{"formula": "orthorhombic Ni3AlCo2TaTi", "sg": "Pmm2, no. 25", "xc": "MACE-MPA-0 (machine-learned potential)", "remark": "doubtful: the cell and its end members may not have kept one structure", "energy of mixing from TiTaCo2Al4 and TiTaCo2Ni4 in the Pmm2 structure [meV/atom]": -37.41}
{"formula": "monoclinic Ni2Al2Co2TaTi", "sg": "Cm, no. 8", "xc": "PBEsol", "remark": "doubtful: the cell and its end members may not have kept one structure", "energy of mixing from TiTaCo2Al4 and TiTaCo2Ni4 in the Pmm2 structure [meV/atom]": -12.27}
{"formula": "monoclinic Ni3Al5Co4Ta2Ti2", "sg": "Cm, no. 8", "xc": "BEEF-vdW", "remark": "doubtful: it includes the strain energy of another functional's geometry", "energy of mixing from TiTaCo2Al4 and TiTaCo2Ni4 in the Pmm2 structure [meV/atom]": 73.13}